{"compound": "Ba4GeAs4", "space_group": "P-43n", "method": "r2SCAN+rVV10", "net moment [μB/atom]": 0.0}